Calculated properties

| crystal | space group | system | functional | volume that one added In atom takes up [Å³] | change of the cell's net moment with one In atom added [μB] |
|---|---|---|---|---|---|
| AsIn2P | #115 | indium self-interstitial | r²SCAN+rVV10 | 33.5 | 0.00 |